Computed values

PET-OMat-S (machine-learned potential) gives hexagonal RuAl₅Cu₂ (space group P6̄m2, No. 187) a frequency of the lowest Γ-point optical mode (negative values denote imaginary frequencies) of 22.88 cm⁻¹.

r²SCAN predicts that Ca2V3O8 (space group C2/m) (-0.75% biaxial strain in the (001) plane) has a maximum atom-resolved spin moment of 0.865 μ_B, a strain-induced change in total energy of 6.294 meV atom⁻¹ and an average in-plane normal stress (+ tensile, − compressive) of -3.391 GPa.

HSE predicts that orthorhombic Sc₅Ga₃N₈ (space group Cmmm, No. 65) has a formation energy from the elements of -1.31 eV/atom.

GGA-PBEsol predicts that monoclinic Ag₂GeS₃ (space group Cc, No. 9) (ε_biax = -3% in the (001) plane) has a strain-induced change in total energy of 11.43 meV atom⁻¹ and an average in-plane normal stress (+ tensile, − compressive) of -2.595 GPa.